DFT results

orthorhombic AlInN2(010) [wurtzite (10-10)] on rhombohedral NaInS2(10-14) / r2SCAN+rVV10 / work of separation 0.90 J m-2 / d_min (film–substrate) 2.23 Å / dipole-induced potential shift at the interface 0.22 eV
cubic AlSb(110)/cubic Y2O3(110) interface / r2SCAN+rVV10 with HSE06 band edges / valence band offset ΔEv (positive if lower in Y2O3) 3.06 eV / conduction band offset ΔEc (positive if lower in Y2O3) -1.07 eV